First-principles data

Within HSE06 ΔSCF on r2SCAN geometries, a Ga atom (neighbours O at 1.85, 1.85, 1.86 and 1.93 Å; nearest metal Ga at 3.02 Å; 2.45 Å from the defect) at interstitial H (charge +1; as a hydroxyl; nearest metals Ga at 2.5 Å, Zn at 2.7 Å, In at 2.9 Å, Ga at 3.0 Å and In at 3.0 Å) in reduced-density amorphous InGaZnO4 (ρ = 5.24 g cm⁻³) (remark: not checked against measurements; a learned potential made the glass; without the cell's charged background, about 0.2 eV higher per unit of positive charge) is found to have a Ga 2p BE shift vs. mean Ga BE of the defect-free film of 0.60 eV.